* Ca₃ScCrO₆ in R-3c: DFT-r2SCAN heat of formation -3.20 eV atom⁻¹
* Ag₂HfTe₃ in C2/m: r²SCAN+rVV10 heat of formation -0.51 eV atom⁻¹
* NaBa₁₅Sn₈Te₂₄ in P1: HSEsol heat of formation -1.34 eV atom⁻¹
* Ca4MgAl2Si3O14 in P1: r²SCAN+rVV10 heat of formation -3.31 eV atom⁻¹
* HoFeSi₃ in Cmmm: DFT-r2SCAN heat of formation -0.46 eV atom⁻¹
* Ag₈Al₇SbO₁₆ in P1: r²SCANh heat of formation -1.95 eV atom⁻¹
* HoCuW₂O₈ in P2/c: DFT-r2SCAN heat of formation -2.48 eV atom⁻¹
* NaCl-type ThGe: DFT-r2SCAN heat of formation -0.91 eV atom⁻¹
* La2Mn2O3Se2 in I4/mmm: DFT-r2SCAN heat of formation -2.54 eV atom⁻¹
* CaNdNi₄P₄ in P4/mmm: DFT-r2SCAN heat of formation -0.99 eV atom⁻¹
* Tc₃Ni in P6₃/mmc: DFT-r2SCAN heat of formation -0.12 eV atom⁻¹
* Y₆Al₃O in Cmc2₁: r²SCAN+rVV10 heat of formation -0.87 eV atom⁻¹
* Ti32C16ON16 in R3m, no spin: DFT-r2SCAN heat of formation -1.45 eV atom⁻¹
* CaSiO₃ in P2₁/c: r²SCAN+rVV10 heat of formation -3.30 eV atom⁻¹; vs measured: CaSiO3 (phase not stated): formation enthalpy = -1634.9 kJ/mol, or -3.3889 eV/atom (single crystal, 298 K)
* Li₂MgCdAs₂ in P-4m2: DFT-HSE06 heat of formation -0.71 eV atom⁻¹
* Ruddlesden–Popper KLaTiO₄: DFT-r2SCAN heat of formation -3.28 eV atom⁻¹
* KNaZnAs₂O₇ in P2₁/c: DFT-r2SCAN heat of formation -1.70 eV atom⁻¹
* Hf4N3 in R3m: DFT-r2SCAN heat of formation -1.64 eV atom⁻¹
* Ag₂MgGaF₇ weberite: DFT-r2SCAN heat of formation -2.56 eV atom⁻¹
* IrSn₃S in C2/c: r²SCAN+rVV10 heat of formation -0.38 eV atom⁻¹
* RbTbO₂ in R-3m: DFT-r2SCAN heat of formation -2.96 eV atom⁻¹
* Na5BiO5 in C2/m: DFT-r2SCAN heat of formation -1.52 eV atom⁻¹
* Cu₂ZnGeTe₂S₂ in C2: r²SCAN+rVV10 heat of formation -0.33 eV atom⁻¹
* Hf₁₄Al₂₈C₃₅Cl in R3, no spin: DFT-r2SCAN heat of formation -0.47 eV atom⁻¹
* Ti₃Nb₂Mo in P2₁/m: DFT-r2SCAN heat of formation -0.03 eV atom⁻¹
* CuAlOSe in P4/nmm: DFT-r2SCAN heat of formation -1.43 eV atom⁻¹
* In₇AlP₈ in F-43m: DFT-r2SCAN heat of formation -0.41 eV atom⁻¹
* Mn₆AuAs₇O₂₄ in P2₁/m: r²SCAN+U heat of formation -1.61 eV atom⁻¹
* TbAs₃Te₆ in P2₁/m: r²SCAN+rVV10 heat of formation -0.39 eV atom⁻¹
* ScNi₄As₂ in P4₂/mnm: DFT-r2SCAN heat of formation -0.61 eV atom⁻¹
* InS in Pnnm: DFT-r2SCAN heat of formation -0.70 eV atom⁻¹; vs measured: formation enthalpy = -138.1 kJ/mol (298.15 K)
* Hf₄PtAg in P4/mmm: r²SCAN+rVV10 heat of formation -0.45 eV atom⁻¹